Computed values

At the PBEsol level, Al3Co2Pt (space group P4/mmm, tetragonal) shows a formation energy of -0.71 eV atom⁻¹.

According to r²SCAN+D3(BJ), ordered Mg1.5Zn0.5SnO3 (space group P4mm, tetragonal) has a hole effective mass (harmonic mean over directions) of 2.014 m0.